Computed values

Compound, Method, Remark, "E_th (thermochemical, 0 K) [eV]"
electron-impact ion-pair formation from gas-phase NiHF giving NiH⁺ and F⁻, PBE0-D3(BJ)//ωB97X-D3(BJ), not checked against measurements, 9.55
electron-impact dissociative attachment of ScCl3(NH3) gas forming ScCl2(NH3) and Cl⁻, ωB97M-V//ωB97X-D3(BJ), not checked against measurements, 1.65